formula & space group & theory & transverse acoustic velocity v_T in polycrystalline form [km s⁻¹] & elastic Debye temperature θ_D [K] \\
\hline
AgCuTi2Zr2 & P4mm, No. 99 & DFT-r2SCAN & 2.518 & 319.5 \\
CdHg4Se3S2 & P1 & PET-OMAD-S (machine-learned potential) & 1.371 & 153.2 \\
SnCaSeS & I-4m2, No. 119 & PBEsol+D3(BJ) & 2.635 & 303.1 \\
Ta2Fe3Ga & P63/mmc & DFT-PBEsol & 3.012 & 424.1 \\